Simulation summary

compound	case	theory	remark	result
attack of aqueous HO₂⁻ on the Si model cluster Si(OH)₃-SiH₃ that splits the Si–Si bond while preserving the anion's O–O linkage	explicit solvation by 3 further H2O, 1 mol dm⁻³ etchant, by an associative mechanism	DLPNO-CCSD(T)/CBS//B3LYP-D4 plus ωB97M-V/SMD solvation	this method missed its lab check; the change with temperature is unreliable	log10 of the reaction rate per bond in 1/s from the Eyring equation at 80 °C with 1 M etchant 5.5
gaseous Mn(MeCp)(CO)3⁺	doublet, cation of: tricarbonyl(methylcyclopentadienyl)manganese	ωB97X-D3(BJ)	-	lowest CO ligand spin population (Hirshfeld) -0.01; highest Hirshfeld spin population on one carbonyl ligand 0.04
Al,Gd-codoped polar orthorhombic (Pca2_1) Hf₀.₅Zr₀.₅O₂ with Al on 6.25% and Gd on 6.25% of the cation sites and compensating vacancies on 3.12% of the O sites	0 GPa, Hf₁₄Zr₁₄Al₂Gd₂O₆₂ quasirandom supercell, single configuration	r²SCAN+rVV10	-	effective CN of Gd 6.3; average bond distance of Gd to its bonded neighbors 2.300 Å; effective CN of O 3.2; average bond distance of O to its bonded neighbors 2.116 Å
clean (001) surface of C54-type TiSi₂	reaction Ru(EtCp)(NC4H4) → Ru(EtCp)* + NC4H4* (Ru(EtCp)(NC4H4) = (ethylcyclopentadienyl)(pyrrolyl)ruthenium), surface cell area 1.57 nm²	optB88-vdW//r²SCAN+rVV10	not checked against measurements; the slab has a lower form	ΔE_rxn (separated reactants → adsorbed products) -4.10 eV
otherwise H-terminated Ge(110)	reaction SnH3* → SnH* + H2(g) (elimination from an adsorbed fragment; the group's H leaves with one of its own H atoms) at two bonded surface atoms (Ge-SnH3 and Ge-H), 1.36 nm² supercell	HSE06-D3(BJ)//r²SCAN+rVV10	not checked against measurements; a higher saddle may lie on the way; the surface rearranged as it relaxed	barrier height 1.51 eV; reverse barrier height with respect to the products in their adsorbed state 1.11 eV
tetragonal (P42/nmc) Hf0.5Zr0.5O2 with Ca on 6.25% of the cation sites and compensating vacancies on 3.12% of the O sites	clamped to the polar phase's (111) plane at +2% biaxial strain, in its own lowest orientation, one quasi-random Hf15Zr15Ca2O62 cell	DFT (PBEsol)	the same calculation in r2SCAN+rVV10 missed its lab check; the tetragonal cell is distorted, and is tetragonal only on average	orientationally averaged static dielectric constant, clamped cell 37.3; out-of-plane static permittivity at fixed strain, fourfold axis about 55° from the film normal 25.4; ε_min^S (static, smallest principal value) 24.6; intermediate principal static dielectric constant (strain-clamped) 30.3; maximum principal value of the clamped static dielectric tensor (constant strain) 57.0
gas-phase ion-pair dissociation e⁻ + SnF₂(OH) → SnF(OH)⁺ + F⁻ + e⁻	-	CCSD(T)//ωB97X-D3(BJ)	not checked against measurements	thermochemical onset at 0 K 9.65 eV
wurtzite CoO(0001) with 5.7 bridging OH per nm² (a model of cobalt's native oxide)	reaction O-H* + HfCp(OMe)3 → O-Hf(C5H5)(OMe)2* + MeOH (HfCp(OMe)3 = (cyclopentadienyl)trimethoxohafnium), 1.40 nm² cell	HSE06-D3(BJ)//r²SCAN+rVV10	r2SCAN+rVV10 missed its lab check on barriers	ΔE_TS (vs. separated reactants) -1.69 eV